LAK on r2SCAN geometries run on amorphous InGaZnO4 of low density (4.75 g/cm³), H atom (neighbours Ga at 1.60 Å (which has 3 O), In at 2.23 Å (4 O); nearest O at 2.79 and 2.89 Å) at an O vacancy holding one H (charge -1; as H on metal; the missing O was bonded to 2 In and 1 Ga; nearest metals Ga at 1.8 Å, In at 2.2 Å, Zn at 2.7 Å, Ga at 3.0 Å and In at 3.2 Å) (remark: such values missed their lab check, which had only other elements; a learned potential made the glass; it may ionize in a larger cell; metals trap two of the electrons, and in HSE06 such forms are almost never as stable as charge +1) finished: nuclear quadrupole coupling constant C_Q of ²H = 0.079 MHz, quadrupolar asymmetry parameter ηQ = 0.10